Relaxed structures from a DFT study of an adatom of Al on free-standing monolayer SnS (puckered)

They can include metastable forms and reference structures, such as a clean host or a free molecule. Learned potentials proposed many of the starting structures, and made any amorphous part.

A slab (AlS50Sn50, charge -2, net moment 1 μB), relaxed in rev-vdW-DF2:
101
Lattice="20.2639 0 0 0 21.2164 0 0 0 19" pbc="T T F"
Sn 4.081 8.503 7.044
Sn 8.113 8.49 7.012
Sn 12.13 8.509 7.026
Sn 8.107 12.735 7.038
Sn 0.013 8.537 7.093
Sn 16.188 8.548 7.089
Sn 4.079 12.761 7.079
Sn 12.159 12.8 7.131
Sn 8.115 4.185 7.244
Sn 12.163 4.21 7.222
Sn 16.179 4.281 7.199
Sn 20.259 4.287 7.228
Sn 0.007 12.823 7.226
Sn 16.218 12.844 7.222
Sn 4.063 4.217 7.257
S 6.067 6.673 7.445
S 10.157 6.675 7.435
S 6.11 10.875 7.357
S 10.139 10.935 7.365
Sn 4.06 17 7.443
Sn 8.11 17.065 7.357
Sn 8.102 0 7.513
Sn 20.243 0.008 7.502
S 2.028 6.726 7.485
S 14.166 6.749 7.477
S 18.234 6.766 7.488
S 2.03 10.994 7.457
S 14.196 11.016 7.461
S 18.234 10.995 7.509
Sn 12.165 17.029 7.452
Sn 16.329 21.162 7.55
Sn 12.288 0.012 7.588
S 6.116 15.23 7.573
S 10.104 15.243 7.582
Sn 0.06 16.982 7.586
Sn 3.92 21.182 7.647
S 6.072 2.414 7.728
S 10.146 2.4 7.715
S 14.205 2.47 7.747
S 18.206 2.598 7.729
S 2.1 15.106 7.697
S 14.195 15.224 7.718
Sn 16.238 17.083 7.673
S 2 2.484 7.781
S 18.25 15.212 7.83
S 6.011 19.455 7.907
S 10.187 19.457 7.878
S 14.334 19.479 8.119
S 1.867 19.469 8.256
S 18.327 19.475 8.251
S 8.131 8.811 9.544
S 0.024 8.884 9.643
S 4.074 8.856 9.583
S 12.141 8.885 9.566
S 16.185 8.884 9.64
S 4.184 12.916 9.621
S 8.106 12.957 9.573
S 12.148 4.691 9.743
S 16.17 4.79 9.734
S 12.097 12.989 9.678
S 4.064 4.692 9.784
S 8.118 4.694 9.756
S -0.002 4.775 9.758
S 0.026 12.963 9.801
S 16.195 12.998 9.794
S 8.1 17.272 9.95
S 20.142 0.776 10.007
Sn 6.125 6.535 10.033
Sn 10.115 6.533 10.025
Sn 2.076 10.686 10.028
Sn 6.118 10.724 9.955
Sn 10.115 10.725 9.957
Sn 14.149 10.701 10.029
S 4.138 17.069 9.998
S 12.045 17.093 10.023
S 8.114 0.389 10.056
S 12.193 0.453 10.126
S 16.247 0.735 10.051
Sn 2.064 6.563 10.065
Sn 14.13 6.561 10.061
Sn 18.215 6.58 10.07
Sn 18.24 10.68 10.068
Sn 6.051 14.82 10.139
Sn 10.165 14.828 10.147
S 0.178 16.787 10.144
S 4.043 0.492 10.16
S 16.132 17.04 10.248
Sn 6.108 2.219 10.32
Sn 10.135 2.206 10.307
Sn 2.05 14.817 10.294
Sn 14.257 14.908 10.291
Sn 2.122 2.406 10.359
Sn 14.102 2.393 10.354
Sn 18.221 2.617 10.352
Sn 18.265 14.776 10.365
Sn 6.003 18.949 10.426
Sn 10.158 19.004 10.405
Sn 14.363 18.98 10.683
Sn 1.576 18.955 10.792
Sn 18.925 19.723 10.779
Al 16.484 20.609 11.988
